1. WSi5C6 (P3m1): PBEsol E_form -0.07 eV per atom